crystal & space group & case & functional & remark & result \\
\hline
AgCuF$_{6}$ & R-3 & (11-20)-plane biaxial strain: +2.4%, cell clamped out of plane & AM05 & doubtful: a missing or small moment may come from starting with too little spin, or none & net magnetic moment 0.0 μB/atom \\
Pt$_{2}$Cd$_{3}$ & P-3m1 & - & HSE03 & - & lowest optical phonon at the zone centre (negative if imaginary) 75.07 cm⁻¹ \\